Simulation summary

hexagonal LaY3 [P-6m2]; r2SCAN; ε″ (interband, 0.5 eV): 52; ε″ (interband, 0.75 eV): 31; ε″ (interband, 1 eV): 30; ε″ (interband, 1.25 eV): 30; ε″ (interband, 1.5 eV): 29; ε″ (interband, 2 eV): 22
β-TaRu; r2SCAN; ε″ (interband, 3 eV): 30; ε″ (interband, 5 eV): 14
cubic RbNa2Ge17 [Fd-3m]; r2SCAN; ε″ (interband, 0.5 eV): 48; ε″ (interband, 0.75 eV): 19; ε″ (interband, 1 eV): 7.4; ε″ (interband, 1.25 eV): 3.5; ε″ (interband, 1.5 eV): 2.2; ε″ (interband, 2 eV): 3.2
rhombohedral indium(III) selenide (In2Se3) [R-3c]; r2SCAN+rVV10; ε″ (interband, 3 eV): 13; ε″ (interband, 5 eV): 12
hexagonal CuAl6Si2 [P-62m]; r2SCAN; ε″ (interband, 3 eV): 22; ε″ (interband, 5 eV): 3.8
Mn6RuRh [P4/mmm]; r2SCAN; ε″ (interband, 3 eV): 18; ε″ (interband, 5 eV): 9.2
monoclinic Mg3Zn4Ga2 [C2/m]; r2SCAN; ε″ (interband, 3 eV): 12; ε″ (interband, 5 eV): 2.5
monoclinic TcAl4 [Cm]; r2SCAN; ε″ (interband, 3 eV): 24; ε″ (interband, 5 eV): 16